| Crystal | Case | Method | Remark | Result |
|---|---|---|---|---|
| otherwise hydrogen-covered silicon (001)-(2×1) surface | reaction GeCl4(g) → GeCl3* + Cl* (dissociative adsorption) at the two atoms of one dimer (bare Ge and bare Ge), 2.36 nm² cell | transition-state theory on HSE06-D3(BJ)//r²SCAN+rVV10 with a ωB97M-V cluster correction | r2SCAN+rVV10 missed its lab check on barriers | log10(rate/s⁻¹) per free site from the gas at 1 Torr, 400 °C 3.0; log10(rate/s⁻¹) per free site from the gas at 1 Torr, 600 °C 2.8; log10(rate/s⁻¹) per free site from the gas at 1 Torr, 800 °C 2.6; log10(rate/s⁻¹) per free site from the gas at 1 Torr, 1000 °C 2.6; log10(k/s⁻¹) from the adsorbed state at 400 °C 10.1; log10(k/s⁻¹) from the adsorbed state at 600 °C 10.6 |
| bare Pt(111) | reaction Mo(cht)(CO)3 → C10H7MoO3* + H* (by C-H scission; Mo(cht)(CO)3 = tricarbonyl(cycloheptatriene)molybdenum), 1.07 nm² cell | optB88-vdW//r²SCAN+rVV10 | r2SCAN+rVV10 missed its lab check on barriers; crowded by its periodic images; its electronic state is in doubt | apparent activation energy relative to the separated reactants -2.21 eV |
| amorphous multicomponent oxide with In, Ga and Zn cations in a mole ratio of 5:1:3 | O atom (bonded to 3 In and 1 Zn at 1.95 to 2.21 Å), defect-free, quenched sample 1 | HSE06 on r²SCAN geometries | such values missed their lab check; a learned potential made the glass; the sign means little, as η is near 1 | ¹⁷O quadrupolar coupling constant C_Q -1.89 MHz |
| β-Si3N4(0001) with 6.0 NH2/nm² and 6.0 NH/nm² | band of the free N-H stretch of weakly hydrogen-bonded NH2 bonded to Hf and Si (one mode per cell) at the reacting site before the step N-HfCl3* + NH3 → N-HfCl2(NH2)* + HCl (earlier: HfCl4 binds at N-H and loses Cl as HCl), 1.5 nm² cell | GGA-PBEsol | such values missed their lab check in r2SCAN+rVV10 | harmonic wavenumber 3369 1/cm |